DFT results

Q: What does PBEsol give for MgCu2In (space group P4/mmm)?
A: The orientationally averaged ρλ figure of merit is 9.656 10⁻¹⁶ Ω m², the in-plane ρλ product is 10.32 10⁻¹⁶ Ω m², the ρ × λ parallel to the c axis is 8.549 10⁻¹⁶ Ω m², the ν (Hill average) is 0.335, the longitudinal sound speed in the polycrystalline material is 4.367 km s⁻¹ and the transverse sound velocity v_t of the polycrystalline aggregate is 2.174 km s⁻¹.

Q: What does PBEsol give for ZrRuPdGa (space group I-4m2)?
A: The orientationally averaged ρλ figure of merit is 15.35 10⁻¹⁶ Ω m², the in-plane ρλ product is 84.02 10⁻¹⁶ Ω m², the ρ × λ parallel to the c axis is 5.825 10⁻¹⁶ Ω m², the ν (Hill average) is 0.344, the longitudinal sound speed in the polycrystalline material is 5.313 km s⁻¹ and the transverse sound velocity v_t of the polycrystalline aggregate is 2.591 km s⁻¹.

Q: What does PBEsol give for ZrTiSi (space group P4/nmm)?
A: The orientationally averaged ρλ figure of merit is 11.99 10⁻¹⁶ Ω m², the in-plane ρλ product is 9.977 10⁻¹⁶ Ω m², the ρ × λ parallel to the c axis is 20.13 10⁻¹⁶ Ω m², the ΔE (vs. P-62m phase) is 20.93 meV/atom and the ν (Hill average) is 0.295.

Q: What does PBEsol give for Lu2NO (space group R-3m)?
A: The orientationally averaged ρλ figure of merit is 11.95 10⁻¹⁶ Ω m², the in-plane ρλ product is 11.27 10⁻¹⁶ Ω m², the ρ × λ parallel to the c axis is 13.60 10⁻¹⁶ Ω m², the ν (Hill average) is 0.214, the longitudinal sound speed in the polycrystalline material is 5.351 km s⁻¹ and the transverse sound velocity v_t of the polycrystalline aggregate is 3.227 km s⁻¹.